Simulation summary

CrGeTe2 (space group Pnnm), (001) surface, 4.1 Å film by PET-OMat-S (machine-learned potential) -> surface energy γ 0.17 J/m²